Ca2InN (Cmcm)
functional: Meep, on r2SCAN
wire-grid extinction ratio at 365 nm: 20.1 dB
wire-grid transmittance at 365 nm: 64 %

Ir2 La6 O1 (No. 14)
functional: Meep, on r2SCAN
wire-grid extinction ratio at 365 nm: 25.8 dB
wire-grid transmittance at 365 nm: 65 %

Mn3 Zn11 (No. 71)
functional: Meep, on r2SCAN
wire-grid extinction ratio at 365 nm: 29.3 dB
wire-grid transmittance at 365 nm: 71 %

K3 O4 Pd2 (No. 63)
functional: Meep, on r2SCAN
wire-grid extinction ratio at 365 nm: 2.9 dB
wire-grid transmittance at 365 nm: 87 %

F6 V1 Zr1 (No. 225)
functional: Meep, on r2SCAN with the gap of HSE06
wire-grid extinction ratio at 365 nm: 9.2 dB
wire-grid transmittance at 365 nm: 71 %

Cu1 Ga1 Na2 O4 (No. 10)
functional: Meep, on r2SCAN+U with the gap of HSE06
wire-grid extinction ratio at 365 nm: 16.8 dB
wire-grid transmittance at 365 nm: 70 %

ordered HgTe0.8Se0.2 (No. 160)
functional: Meep, on r2SCAN+rVV10
wire-grid extinction ratio at 365 nm: 17.2 dB
wire-grid transmittance at 365 nm: 69 %

N3 O2 Zr8 (No. 12)
functional: Meep, on r2SCAN
wire-grid extinction ratio at 365 nm: 25.0 dB
wire-grid transmittance at 365 nm: 65 %